Computed values

| formula | space group | case | theory | remark | result |
|---|---|---|---|---|---|
| 3C-SiC:Sn (F-43m, 0.926% of Si sites, [Sn] = 4.5×10²⁰ cm⁻³) | - | periodic array of neutral dopants, at the undoped r2SCAN lattice, no spin-orbit coupling | r2SCAN | not checked against measurements | no. of free carriers per dopant (host conduction or valence band) 0.00 |
| reaction CoOCl(g) → CoO(g) + Cl(g) | - | - | r2SCAN-D4//ωB97X-D3(BJ) | not checked against measurements | BDE(0 K) 4.24 eV |
| a-InGaZnO (In:Ga:Zn = 1:1:2) | - | O atom (bonded to 1 In, 1 Ga and 2 Zn; 3.96 Å from the defect) at interstitial H (charge +1; as a hydroxyl; nearest metals In at 2.5 Å, In at 2.6 Å, Zn at 2.7 Å, In at 2.8 Å and Zn at 2.8 Å) | LAK on r2SCAN geometries | such values missed their lab check; a learned potential made the glass | ¹⁷O quadrupolar coupling constant C_Q 2.54 MHz |
| SiMe3F adsorbed on Si(111), with one H on each top Si atom | - | coverage 0.87 per nm², intact | r2SCAN+rVV10 | - | deformation energy of the surface 0.00 eV; E<sub>def</sub>(adsorbate) 0.00 eV; adsorbate-surface interaction energy relative to the deformed fragments -0.25 eV; E<sub>c</sub>^nl contribution to E<sub>ads</sub> -0.22 eV |
| single Cu interstitial in amorphous SiOₓ, x = 1.5 | - | charge -1, Fermi level at mid-gap, mean over cells' lowest sites | r2SCAN+rVV10 on r2SCAN geometries | not checked against measurements; the glass is a bond-switching model; the glass settled further in some cells | solution energy with bulk copper as the reference state 2.81 eV; dissolution energy with respect to a free Cu atom -1.32 eV |
| CH<sub>2</sub>CN(a) → CH<sub>2</sub>(a) + CN(a) at the Si-terminated TaSi<sub>2</sub>(10-12) surface | - | - | r2SCAN+rVV10//rev-vdW-DF2 | not checked against measurements; the surface itself rearranges | reaction energy with each species adsorbed separately -0.07 eV |
| decomposition of surface-bound MoOCl<sub>4</sub> to surface-bound MoOCl<sub>3</sub> and Cl on Mo(110) with 5.3 coadsorbed O atoms per nm² | - | 1.12 nm² cell | harmonic transition-state theory on r2SCAN+rVV10//rev-vdW-DF2 | the same calculation in rev-vdW-DF2 missed its lab check on clean surfaces' barriers; the layer rearranges into a higher form than its reference, and a lower one may exist | log10 of the reactive sticking probability at 300 °C, assuming no blocking by the layer 0.0 |
| O vacancy–H complex near the amorphous Al<sub>2</sub>O<sub>3</sub>/bixbyite In<sub>2</sub>O<sub>3</sub>(001) interface | - | 7.3 Å into the bixbyite In2O3 from interface 1 | TASK | one site in one model; one charge is only metastable; the passivant doesn't stay bonded at the defect; its depth differs with its charge; the same calculation in HSE06 missed its lab check | +3/+2 transition level above the VBM of bixbyite In<sub>2</sub>O<sub>3</sub> 2.72 eV |
| Ru<sub>2</sub>Si | Pnma | (001) top surface, current along [010], single crystal with fully diffuse surfaces | r2SCAN + a Boltzmann size-effect model | not checked against measurements; its bulk resistivity comes from a calculation that missed its lab check | electrical resistivity as a 5 nm thin film at 295 K 33.8 micro-ohm cm; electrical resistivity as a 10 nm thin film at 295 K 29.8 micro-ohm cm; electrical resistivity as a 20 nm thin film at 295 K 27.8 micro-ohm cm |
| capacitor at V = 0 (film: wurtzite Al<sub>0.67</sub>Sc<sub>0.33</sub>N (0001), both electrodes: TiN (111) with Ti termination) | - | 8 cation planes thick, ordered alloy with zigzag chains of the rarer cation, rock-salt TiN strained to fit the film, abrupt single-domain model, with 2/3 N added for each outermost cation at its top interface, polarized toward the top interface, planes counted from the interface that the polarization points away from | r2SCAN+rVV10 | not checked against measurements; the electrode is strained by up to 5.6% | layer-resolved density of states at E<sub>F</sub> for cation layer 7 0.0047 per eV per cation; layer-resolved density of states at E<sub>F</sub> for cation layer 8 0.029 per eV per cation |
| atomic Cu adsorbed on Al-terminated θ-CuAl2(001) precovered with 15.7 Al per nm² | - | 1.46 nm² cell | optB88-vdW//rev-vdW-DF2 | the same calculation in rev-vdW-DF2 missed its lab check on clean surfaces; the surface itself rearranges; an adsorbed state may be short-lived | ΔE<sub>form</sub> vs. Cu(s) -0.23 eV; E<sub>ads</sub> − E<sub>ads</sub>(clean surface), positive if weaker -0.59 eV |
| amorphous In<sub>2</sub>O<sub>3</sub> (a-In<sub>2</sub>O<sub>3</sub>) | - | O atom (bonded to 3 In; to 4 In without the defect; 2.82 Å from the defect) at an O vacancy holding one H (charge +1; as H on metal; the missing O was bonded to 3 In; nearest metals In at 2.0 Å, In at 2.2 Å, In at 2.5 Å, In at 3.2 Å and In at 3.7 Å) | r2SCAN | not checked against measurements; a learned potential made the glass; without the cell's charged background, about 0.2 eV higher per unit of positive charge; with the core hole its sign may differ | initial-state oxygen 1s core-electron binding energy minus its mean value in the film without defects 0.06 eV; initial-state O 1s core-level binding energy shift relative to the same atom in the defect-free structure -0.02 eV |
| gas-phase ion-pair dissociation e⁻ + SeO<sub>2</sub>Cl<sub>2</sub> → SeO<sub>2</sub>Cl⁺ (rearranged) + Cl⁻ + e⁻ | - | - | ωB97M-V//ωB97X-D3(BJ) | not checked against measurements | thermochemical reaction threshold ΔE(0 K) 7.98 eV |
| sapphire (Al<sub>2</sub>O<sub>3</sub>) | - | point defect Fe<sub>Al</sub>, in its lowest form at each charge | r2SCAN | the supercell may bias an open shell's anisotropy; not checked against measurements | P<sub>min</sub> (q = 0), lowest principal value of the elastic dipole tensor P<sub>ij</sub> (P > 0 for expansion) 6.0 eV; second-largest principal component of the elastic dipole tensor for charge state 0 (positive if the defect expands the lattice) 7.2 eV; largest eigenvalue of the defect force-dipole tensor at charge 0 (positive when the defect expands the lattice) 7.2 eV |
| Cd-substituted polar orthorhombic Hf<sub>0.5</sub>Zr<sub>0.5</sub>O<sub>2</sub> with Cd on 3.12% of cation sites and 1.56% of the O sites vacant to compensate it | - | stress-free, one quasi-random Zr16Hf15CdO63 cell, uniform polarization reversal with the polar and spacer layers swapping roles | r2SCAN+rVV10 | - | average relative displacement of anions and cations on polarization reversal 0.551 Å; mean effective charge of an anion over its switching displacement -1.96 e |
| N out-diffusion at the Rh(111) surface | - | the most weakly bound atom of an adsorbed layer of 5.3 N atoms/nm² (3 per cell), with the others left on the surface, from its most stable site 2.15 to 4.3 Å deep to that up to 2.15 Å deep | BEEF-vdW + harmonic transition-state theory on rescaled rev-vdW-DF2 geometries and vibrations | not checked against measurements | log₁₀[k(200 °C)/s⁻¹] -2.3; log₁₀[k(300 °C)/s⁻¹] 0.3; log₁₀[k(400 °C)/s⁻¹] 2.2 |
| a free-standing (011) film of 3 cation layers cut from non-polar orthorhombic (Pbcn) HfO2 | - | indexed on a 4.9 × 5.7 × 5.2 Å cell, bare | HSE06 on r2SCAN+rVV10 geometries | not checked against measurements; the film left that phase as it relaxed, and what it became depends on the search | slab energy in excess of the bulk crystal divided by the total area of both surfaces 1.463 J/m2; excess energy over the monoclinic bulk crystal (space group P21/c) 1217.6 meV per cation; absolute electrostatic potential energy difference between the vacuum regions on either side of the slab 0.00 eV |
| Cu<sub>2</sub>O(100) with bridging OH at an areal density of 5.6/nm², standing in for copper's native oxide | - | reaction Ru(EtCp)2 → C14H17Ru* + H* (by C-H scission, and then H2O leaves to the gas, taking the surface's OH with it; Ru(EtCp)2 = bis(ethylcyclopentadienyl)ruthenium), 1.43 nm² cell, gas at 10 Pa | transition-state theory on r2SCAN+rVV10 | this method missed its lab check on sticking probabilities | Arrhenius activation energy of the surface reaction starting from the adsorbed state at 250 °C 1.49 eV; log₁₀ of the Arrhenius prefactor for the surface reaction starting from the adsorbed state, in s⁻¹, at 250 °C 13.5; lg(k/s⁻¹) for the reaction starting from the adsorbed state, 250 °C -0.9; log10 of the backward rate constant (s⁻¹) at 250 °C -0.4; log10 of the reactive sticking coefficient at 250 °C -8.8 |
| the aqueous oxidation of the Ge-Si bond of GeH(SiH3)F-SiH3 (a cluster model of SiGe) by H2O2 | - | 3 further explicit waters, etchant at 1 mol/L, multistep oxidation | r2SCAN-D4/SMD//B3LYP-D4 | this method missed its lab check; no saddle was found, so a constrained structure stands in for it | G(TS2) − G(separated reactants) for the Ge–Si bond-breaking step at 25 °C 86.4 kJ/mol |
| the reaction IrH(PF3)3* → IrH(PF3)2* + PF3* on Al/Ir-terminated IrAl(110) | - | - | r2SCAN+rVV10//rev-vdW-DF2 | the same calculation in rev-vdW-DF2 missed its lab check; the barrier may be too low, as DFT didn't follow the whole path | energy barrier for the surface reaction from the adsorbed initial state 1.08 eV |
| Y single atom + V_S(top) in free-standing 1T-SnS<sub>2</sub> monolayer | - | where it lands from below | r2SCAN+rVV10 | this method missed its lab check | z (mid-plane of the sheet = 0) -1.89 Å |
| copper at the (11-21)[1-100] symmetric tilt grain boundary in hcp ruthenium | - | one solute atom per 0.84 nm² | PBEsol | only its sign in r2SCAN was checked against measurements | Rice-Wang strengthening energy per solute atom (positive = strengthening, negative = embrittling), solute in its most stable site on either fracture surface -1.00 eV |
| Ir | Fm-3m | self-supporting film (orientation (110), thickness 1.09 nm), 8 atomic layers, with 9.5 Cl atoms/nm² adsorbed in an ordered layer on the top face, 300 K, current along [001] | r2SCAN | not checked against measurements; magnetic here, unlike the bulk, perhaps spuriously; functionals differ widely on its moments; the adsorbed atoms are so close that they probably repel and overlap | Sharvin conductance per unit width with E<sub>F</sub> shifted by -0.2 eV 13.1 G₀/nm; Sharvin conductance per unit width with E<sub>F</sub> shifted by -0.1 eV 12.8 G₀/nm; Sharvin conductance per unit width with E<sub>F</sub> shifted by +0.1 eV 15.7 G₀/nm; Sharvin conductance per unit width with E<sub>F</sub> shifted by +0.2 eV 15.4 G₀/nm |
| gaseous FeCl2(CO) | - | name: carbonyldichloroiron | ωB97M-V//ωB97X-D3(BJ) | - | Fe 3d character of the orbital vacated on vertical ionization 94 %; RMS radius of the orbital vacated by vertical ionization 0.9 Å |